First-principles data

## PdAgAu2 (1 1 1) in P4/mmm, no. 123, top layer PdAgAu2, then PdAgAu2
DFT-r2SCAN results
displacement of surface palladium atoms away from the middle of the slab: -0.06 Å
displacement of surface silver atoms away from the middle of the slab: 0.04 Å
displacement of surface gold atoms away from the middle of the slab: 0.00 Å